DFT results

gas-phase reaction AlH2(iPr-amd) → AlH2(CH3) + CH3CH(CH3)NC(CH3)NCHCH3, iPr-amd: N,N'-diisopropylacetamidinate by optB88-vdW//PBE0-D3(BJ) (remark: the same calculation in ωB97M-V missed its lab check on main-group barriers; the saddle lies below the separated products; a bond opens before this saddle, over an unknown barrier) => Eyring activation enthalpy at 298 K (single step) 202.5 kJ mol⁻¹